Within r2SCAN+U, Ga$_2$CrSbO$_8$ (Cmmm) (T = 300 K) is found to have a lattice thermal conductivity along the a axis within a single 100 nm grain of 9.7 W/m-K, a b-axis lattice thermal conductivity of a single 100 nm grain of 5.9 W/m-K and a phonon thermal conductivity in the c direction inside one 100 nm grain of 10 W/m-K.
Within r²SCAN, lithium metasilicate (Cmc2$_1$) (T = 600 K) is found to have a lattice thermal conductivity along the a axis within a single 100 nm grain of 4.1 W/m-K, a b-axis lattice thermal conductivity of a single 100 nm grain of 4.8 W/m-K and a phonon thermal conductivity in the c direction inside one 100 nm grain of 6.2 W/m-K.
HfTiO4 (P1) (at 600 K) was studied in r²SCAN, where its lattice thermal conductivity along the a axis within a single 100 nm grain equals 2.2 W/m-K, its b-axis lattice thermal conductivity of a single 100 nm grain equals 1.6 W/m-K and its phonon thermal conductivity in the c direction inside one 100 nm grain equals 2.2 W/m-K.
Within r²SCAN, Au$_3$ScO$_6$ (P$\bar{1}$) (T = 300 K) is found to have a lattice thermal conductivity along the a axis within a single 100 nm grain of 5.5 W/m-K, a b-axis lattice thermal conductivity of a single 100 nm grain of 7.8 W/m-K and a phonon thermal conductivity in the c direction inside one 100 nm grain of 6.6 W/m-K.
Within r2SCAN+rVV10, Mo$_2$SeS$_3$ (P$\bar{6}$m2) (T = 300 K) is found to have a lattice thermal conductivity along the a axis within a single 100 nm grain of 34 W/m-K, a b-axis lattice thermal conductivity of a single 100 nm grain of 34 W/m-K and a phonon thermal conductivity in the c direction inside one 100 nm grain of 0.42 W/m-K.
SrZrTeO6 (P-31c) (at 600 K) was studied in r²SCAN, where its lattice thermal conductivity along the a axis within a single 100 nm grain equals 2.5 W/m-K, its b-axis lattice thermal conductivity of a single 100 nm grain equals 2.5 W/m-K and its phonon thermal conductivity in the c direction inside one 100 nm grain equals 1.4 W/m-K.
AgGeSiP$_3$ (Cm) (T = 600 K) was studied in r²SCAN, where its lattice thermal conductivity along the a axis within a single 100 nm grain equals 1.7 W/m-K, its b-axis lattice thermal conductivity of a single 100 nm grain equals 4.4 W/m-K and its phonon thermal conductivity in the c direction inside one 100 nm grain equals 1.7 W/m-K.
Within r2SCAN+rVV10, CdCl2-type magnesium dichloride (T = 300 K) is found to have a lattice thermal conductivity along the a axis within a single 100 nm grain of 8.1 W/m-K, a b-axis lattice thermal conductivity of a single 100 nm grain of 8.1 W/m-K and a phonon thermal conductivity in the c direction inside one 100 nm grain of 0.89 W/m-K.